First-principles data

At the PET-MAD-S 1.6 (machine-learned potential) level, a neutral Ge-on-Sn antisite in SnGe5Si2 (Pm) (32-atom cell, from the pure elements) shows a formation energy of -0.3 eV.

According to rVV10, the (100) surface of Cs4PtO4 (I4/m) (8.5 Å film) has a N(E) within ~0.2 eV of EF of 1.304 states/eV per atom.

At the DFT (PBEsol) level, the (1 1 0) surface plane of tetragonal Y-Co-Zn compound Y3Co2Zn (P4/mmm) (7.1 Å film) shows an average nearest-neighbor distance of 2.768 angstrom, a slab thickness d between the centres of the outermost atoms of 4.799 angstrom and a minimum nearest-neighbour distance of 2.577 angstrom.

At the HSE12s level, tetragonal Ni-Cu compound Ni5Cu (P4/mmm) (remark: doubtful: the cells may be in different spin or electronic states, so their differences needn't come from the stated change) shows a total magnetic moment per atom of 0.8 μB per atom.

At the EAM (force field) level, monoclinic Co-Cu-Al compound CoCu2Al4 (C2/m) (remark: doubtful: it relaxed to a cell whose proportions differ from the given one's by over 8%) shows a lowest zone-centre optic mode frequency (negative when imaginary) of 90.63 1/cm.

At the MS-PBEl level, the (0 1 0) surface plane of monoclinic lithium tin bromide (LiSnBr3) (P21/m) (6.5 Å film) shows an ionisation energy of 5.9 eV.

At the r2SCAN meta-GGA level, Ba4Sr3Ca2 (C2/m) shows a cell volume per atom of 56 Å³ per atom.

According to DFT-LDA, orthorhombic Au-Ag-In compound AuAg2In2 (Fmm2) has a N(E) within ~0.4 eV of EF of 0.301 states/eV per atom.

At the r2SCAN meta-GGA level, the Er(Zr) defect in tetragonal zirconium orthogermanate (I41/a) (1 in 4) shows a net spin magnetization integrated over the cell of 4 μ_B and a maximum spin magnetic moment on a single atom of 3.252 μ_B.

At the mBEEF level, the Te(Se) defect (site 6 of 6) in trigonal titanium molybdenum selenide (TiMo2Se6) (P3m1) (1 in 24) (remark: doubtful: it includes the strain energy of another functional's geometry) shows a substitutional energy of 0.5 eV.

At the r2SCAN meta-GGA level, the (11-20) surface plane of rhombohedral ordered Sn0.2Ge0.8Se0.8Te0.2 (R3m) (6.0 Å film) shows an ionisation energy of 5.2 eV.

According to DFT (PBEsol), the (11-20) surface plane of trigonal indium tin telluride (InSn2Te3) (P-3m1) (6.6 Å film) has a surface energy γ of 0.4 J/m2.